Simulation summary

According to binary-encounter-Bethe (BEB) theory on Hartree-Fock orbitals with an ωB97M-V threshold, gaseous GeH(OMe) (name: hydrido(methoxo)germanium) (remark: not checked against measurements) has a total electron impact ionisation cross-section at 70 eV of 8.16 Å², a total electron impact ionisation cross-section at 100 eV of 7.87 Å², a total electron impact ionisation cross-section at 200 eV of 6.18 Å², a total electron impact ionisation cross-section at 500 eV of 3.60 Å² and a total electron impact ionisation cross-section at 1000 eV of 2.18 Å².
At the PBEsol (partly with r2SCAN force constants) + T-matrix and Boltzmann transport level, a Sb_In center in wurtzite InN (#186) (charge state +2, free-carrier scattering neglected, defect concentration 1 × 10²⁰ cm⁻³, directionally averaged) (remark: the same calculation in r2SCAN missed its lab check on dopants that give free carriers; the host's gap nearly or wholly closes in this functional) shows a κ_L (300 K, defect mass perturbation only) of 111 W/m-K.
At the r2SCAN+rVV10 level, the etch step (*CH2)2(*O)SiF + H2O(g) → (*CH2)(*O)SiF(OH) + *CH3 (H2O breaking the Si-C back bond; CH2 in place of two of the site's O neighbours) on hydroxylated (101) surface of α-cristobalite SiO2 with 4.9 single silanol groups nm⁻² (surface unit cell of 1.63 nm²) shows a silicon-oxygen distance in the transition-state geometry, for the bond that forms of 1.78 Å, a carbon-hydrogen distance in the transition-state geometry, for the bond that forms of 1.45 Å, a r(O-H) at the TS, bond broken of 1.16 Å, a r(Si-C) at the TS, bond broken of 2.25 Å and a minimum possible magnitude of the TS imaginary frequency of 1179 cm-1.
At the HISS level, the N dopant at the O site of amorphous In-Zn-O with cation ratio In:Zn = 2:1 (O site with nearest neighbors before doping at 2.09, 2.22, 2.25 Å (In) and 2.47 Å (Zn), E_C − E_F = 0, energies referred to ½N2 and ½O2) (remark: a learned potential made the glass; not checked against measurements, and a related check on crystals missed; a single hole may be bound too weakly; one site in one model) shows an energy of formation for charge state 0 of 4.74 eV.
According to harmonic transition-state theory on r2SCAN+rVV10//rev-vdW-DF2, the reaction Co(CH3CH(CH2)CH3)Cl* → Co(CH3C(CH2)CH3)Cl* + H* on Al/Co-terminated CoAl(110) (remark: the same calculation in rev-vdW-DF2 missed its lab check on barriers; the energy of spin polarization is rev-vdW-DF2's; the barrier may be too low, as DFT didn't follow the whole path; the saddle is mainly another motion than the bond's breaking; the slab's lower magnetic state isn't used) has a log10 of the reverse reaction rate per site in s⁻¹ at unit coverages and 300 °C of 1.7.
According to r2SCAN on r2SCAN+rVV10 geometries, a free-standing (110) slab of tetragonal (P42/nmc) ZrO2 with 4 cation layers (reference cell for hkl: 3.6 × 3.6 × 5.2 Å, adsorbate loading per face: 2 H2O per 26 Å²) (remark: the same calculation in r2SCAN+rVV10 missed its lab check; the bare film was held to its symmetry) has a reaction energy per H2O taken up by the bare film (negative if exothermic) of -1.944 eV.
According to HSE06 hybrid DFT, a B_O center in cubic MgO (#225) (remark: an unsure finite-size correction; the host's gap may be too narrow) has a (5+/4+) CTL above the VBM of 1.21 eV and a (5+/4+) CTL below the CBM of 5.33 eV.
At the LAK on r2SCAN geometries level, an O atom (bonded to 3 In; 3.09 Å from the defect) at an O vacancy (charge 0; the missing O was bonded to 1 In and 2 Ga; nearest metals Ga at 2.0 Å, In at 2.1 Å, Ga at 2.3 Å, In at 2.4 Å and In at 3.2 Å) in amorphous InGaO_x (In/Ga = 2/1) (remark: such values missed their lab check; a learned potential made the glass) shows a nuclear quadrupole coupling constant C_Q of ¹⁷O of 3.91 MHz.